We ran r2SCAN on InGaPAs [Pmm2] (3 + 3 superlattice) and found that its transverse elastic wave velocity in the polycrystal is 2.816 km/s and its Debye temperature (elastic) is 322.3 K. We ran PBE on IrAg [P4/nmm] (m/n superlattice, m = 2, n = 2) and found that its electronic DOS in a window of about ±0.4 eV centered on the Fermi energy is 0.689 states/eV per atom, its GH is 73.18 GPa, its Young's modulus E in the Hill approximation is 191.2 GPa, its direction-averaged ωp is 4.820 eV, its ab-plane unscreened plasma frequency is 5.237 eV and its unscreened plasma frequency along c is 3.853 eV. We ran SevenNet-0 (machine-learned potential) on SnZrGeSiO₈ [Pm] (m/n superlattice, m = 2, n = 2) and found that its volume per atom is 10.8 A^3/atom. When Al₂GaInAsP₂Sb [Pm] (m/n superlattice, m = 1, n = 1) is calculated with PET-MAD-S 1.6 (machine-learned potential), the formation energy from the elements is -0.40 eV/atom. We ran PET-MAD-S 1.6 (machine-learned potential) on Zn₃S₂Se [R3] and found that its formation energy from the elements is -0.96 eV/atom. We ran PET-OMat-S (machine-learned potential) on Cu₄Ni₂IrCo [Pc] (m/n superlattice, m = 2, n = 2) and found that its formation energy from the elements is 0.05 eV/atom. We ran revPBE+D3(BJ) on GaSrSi [Pmna] (m/n superlattice, m = 2, n = 2) and found that its electronic DOS in a window of about ±0.4 eV centered on the Fermi energy is 0.438 states/eV per atom. We ran PBE on ZnCdSeS [P-4m2] (m/n superlattice, m = 4, n = 4) and found that its volume per atom is 24.7 A^3/atom.